compound; space group; case; functional; formation energy [eV per atom]
HLa8Pt8; Cmm2; without spin polarization; r2SCAN; -1.21